Calculated properties

Q: What does ωB97M-V//ωB97X-D3(BJ) give for gaseous TMCTS (name: 2,4,6,8-tetramethylcyclotetrasiloxane)?
A: The O 2p share of the orbital emptied by vertical ionization is 34 %, the C 2p share of the orbital emptied by vertical ionization is 29 %, the H 1s share of the orbital emptied by vertical ionization is 25 %, the Si 3p share of the orbital emptied by vertical ionization is 6 % and the root-mean-square radius of the orbital emptied by vertical ionization is 2.7 Å.

Task: estimate the ωB97M-V//ωB97X-D3(BJ) result for gaseous VO2F (name: fluorodioxovanadium).
Answer: O 2p share of the orbital emptied by vertical ionization 98 % and root-mean-square radius of the orbital emptied by vertical ionization 1.5 Å

Task: estimate the ωB97M-V//ωB97X-D3(BJ) result for gaseous CF3NO (name: trifluoronitrosomethane).
Answer: O 2p share of the orbital emptied by vertical ionization 50 %, N 2p share of the orbital emptied by vertical ionization 27 %, F 2p share of the orbital emptied by vertical ionization 8 %, N 2s share of the orbital emptied by vertical ionization 6 % and root-mean-square radius of the orbital emptied by vertical ionization 1.3 Å

Q: What does ωB97M-V//ωB97X-D3(BJ) give for gaseous TiF4(OH2) (name: aquatetrafluorotitanium)?
A: The O 2p share of the orbital emptied by vertical ionization is 54 %, the F 2p share of the orbital emptied by vertical ionization is 46 % and the root-mean-square radius of the orbital emptied by vertical ionization is 1.8 Å.